Computed values

[HSE06] HfCoNiIn (F-43m), Fe substituting for Ni, 1 in 8: electronic density of states near the Fermi level (within about 0.4 eV) = 0.313 states/eV per atom, spin polarization near the Fermi level = 10.90 %, net spin magnetization integrated over the cell = 14.75 μB, maximum local spin moment = 2.259 μB
[PBEsol] rhombohedral FeCo3Ni (R3m): electronic density of states near the Fermi level (within about 0.4 eV) = 1.197 states/eV per atom, spin polarization near the Fermi level = -44.70 %, maximum local spin moment = 2.320 μB
[r²SCAN+SOC] orthorhombic NbTi3O8 (Pmm2), neutral antisite Nb on the Ti sublattice (site 1 of 3), supercell of 24 atoms: electronic density of states near the Fermi level (within about 0.4 eV) = 0.527 states/eV per atom
[PBEsol] rhombohedral RuNi3Si4 (R3), neutral interstitial O, supercell of 32 atoms (remark: doubtful: this method may have relaxed the cell to another structure than the given one): electronic density of states near the Fermi level (within about 0.4 eV) = 0.280 states/eV per atom
[r²SCAN+D3(BJ)-ATM] tetragonal La2Pd4As3P (P-4m2), neutral Pd vacancy (site 2 of 3), supercell of 40 atoms: electronic density of states near the Fermi level (within about 0.4 eV) = 0.371 states/eV per atom
[HISS] orthorhombic Ba2Pd3Ga4Sn (C222), neutral Ga vacancy (site 1 of 3), supercell of 30 atoms: electronic density of states near the Fermi level (within about 0.4 eV) = 0.411 states/eV per atom
[HSE06] monoclinic Sc4AuSeS2 (P2/m), neutral interstitial N, supercell of 32 atoms: electronic density of states near the Fermi level (within about 0.4 eV) = 0.408 states/eV per atom
[BEEF-vdW] V6MoRu (P4/mmm), Ta substituting for V (site 1 of 3), 1 in 24: electronic density of states near the Fermi level (within about 0.4 eV) = 1.056 states/eV per atom
[HSE06] monoclinic Au6AgIn2Sb (Cm), Sn at the In position (10-fold site), sublattice concentration 1/6: electronic density of states near the Fermi level (within about 0.4 eV) = 0.249 states/eV per atom
[optB88-vdW] Pt3TeS2Se3 (P3m1), neutral Se interstitial, 36-atom cell: electronic density of states near the Fermi level (within about 0.4 eV) = 0.251 states/eV per atom
[PBEsol] W6IrCo (Pm-3), Au substituting for Ir, 1 in 4: electronic density of states near the Fermi level (within about 0.4 eV) = 1.042 states/eV per atom, spin polarization near the Fermi level = -5.19 %, maximum local spin moment = 0.515 μB
[vdW-DF3-opt2] C40 TaSi2 (P6_422), Au at the Ta position, doped with 5.56% gold: electronic density of states near the Fermi level (within about 0.4 eV) = 0.307 states/eV per atom
[HSE12s] tetragonal Y2Ir3GaSi4 (P-4m2), neutral Si vacancy (site 3 of 3), supercell of 30 atoms (remark: doubtful: the average over energy may be far from the value at the Fermi level itself, and can even change the other way): electronic density of states near the Fermi level (within about 0.4 eV) = 0.406 states/eV per atom
[optB88-vdW] tetragonal SrMg6Al2 (P4/mmm), neutral antisite Sr on the Mg sublattice (site 1 of 3), supercell of 72 atoms: electronic density of states near the Fermi level (within about 0.4 eV) = 0.457 states/eV per atom
[SOGGA11] hexagonal TiCuAl (P-6m2), neutral antisite Cu on the Al sublattice, supercell of 36 atoms: electronic density of states near the Fermi level (within about 0.4 eV) = 0.819 states/eV per atom
[r2SCAN] monoclinic ordered Sn0.375Ge0.375Si0.25 (Pm), Al at the Sn position (next to 3 Ge and 1 Sn), sublattice concentration 1/12: electronic density of states near the Fermi level (within about 0.4 eV) = 0.136 states/eV per atom
[MS1] Co4AsSb3 (Pmm2), neutral Co-on-Sb antisite (site 2 of 3), 32-atom cell: electronic density of states near the Fermi level (within about 0.4 eV) = 0.480 states/eV per atom, spin polarization near the Fermi level = 10.99 %, net spin magnetization integrated over the cell = 10.76 μB, maximum local spin moment = 2.007 μB
[r2SCAN] GdYPd6In (P3m1): electronic density of states near the Fermi level (within about 0.4 eV) = 0.355 states/eV per atom, spin polarization near the Fermi level = 3.10 %, VRH shear modulus G = 22.20 GPa, aggregate Young's modulus Y (VRH) = 62.72 GPa, max. Γ phonon freq. (computed cell) = 256.1 cm^-1, maximum local spin moment = 7.091 μB
[HSE06] tetragonal Mg2InBi (P4/mmm), Sb at the Bi position, sublattice concentration 1/8: electronic density of states near the Fermi level (within about 0.4 eV) = 0.335 states/eV per atom
[rev-vdW-DF2] orthorhombic Ba2AuIn4Ge3 (C222): electronic density of states near the Fermi level (within about 0.4 eV) = 0.405 states/eV per atom
[HSE06] tetragonal MoRu2Ni2 (I4mm), W at the Mo position, sublattice concentration 1/5: electronic density of states near the Fermi level (within about 0.4 eV) = 0.821 states/eV per atom
[r2SCAN] orthorhombic Cr2Ir3B5 (Imm2): electronic density of states near the Fermi level (within about 0.4 eV) = 0.480 states/eV per atom
[r2SCAN] orthorhombic Mg4LaZn (Pmma), neutral Zn vacancy, supercell of 24 atoms: electronic density of states near the Fermi level (within about 0.4 eV) = 0.580 states/eV per atom
[PBEsol] tetragonal MgTi2Co3 (P4/mmm): electronic density of states near the Fermi level (within about 0.4 eV) = 0.729 states/eV per atom, spin polarization near the Fermi level = 11.02 %, maximum local spin moment = 0.454 μB